DFT results

Calculations on K$_{2}$TaNbO$_{6}$ (Fm$\bar{3}$m, No. 225) with GGA-PBEsol yield an electron effective mass m* of 0.39 m₀.
With r2SCAN meta-GGA, we obtain for zinc pyroarsenate (C2/m, No. 12) a hole effective mass (harmonic mean over directions) of 1.584 m₀.